{"compound": "GaInLiNaS₄", "space_group": "C2, no. 5", "method": "DFT-r2SCAN", "theoretical bandgap energy [eV]": 2.06}